DFT results

According to r2SCAN+rVV10, Ag3HfF7 (space group Cm) has a D_calc of 6.87 g/cm3, an E_compound − E_competing phases of 27 meV/atom and a cohesive energy Ec of 4.55 eV atom⁻¹.

According to r2SCAN meta-GGA, Ca10Al3Ti4Ta3Si10O50 (space group P-1) has a D_calc of 4.16 g/cm3, an E_compound − E_competing phases of 3 meV/atom and a cohesive energy Ec of 6.58 eV atom⁻¹.

At the r2SCAN meta-GGA level, AlSi2AsTe6 (space group R3) shows a D_calc of 5.00 g/cm3, an E_compound − E_competing phases of 7 meV/atom and a cohesive energy Ec of 3.14 eV atom⁻¹.

At the r2SCAN+D4 level, GeSb4Te4 (space group P-3m1) shows a D_calc of 6.36 g/cm3, an E_compound − E_competing phases of 25 meV/atom and a DOS at the Fermi level of 0.03 per eV per atom. Measurements on GeSb4Te4 (trigonal) find a density of 6.507 g/cm³ (calculated from X-ray cell).

At the r2SCAN meta-GGA level, Co3SbTe3Se2 (space group P2_1) shows a D_calc of 7.66 g/cm3 and an E_compound − E_competing phases of 27 meV/atom.

According to r2SCAN meta-GGA, W2Os5SiB2 (space group P4/mbm) has a D_calc of 18.30 g/cm3, an E_compound − E_competing phases of -13 meV/atom, a cohesive energy Ec of 7.60 eV atom⁻¹ and a DOS at the Fermi level of 0.38 per eV per atom.

According to r2SCAN meta-GGA, AlNbReO6 (space group Cmmm) (spin polarization neglected) has a D_calc of 7.09 g/cm3 and a cohesive energy Ec of 6.37 eV atom⁻¹.

According to r2SCAN meta-GGA, HfVN2 (space group I4_1/amd) has a D_calc of 10.02 g/cm3 and a cohesive energy Ec of 6.80 eV atom⁻¹.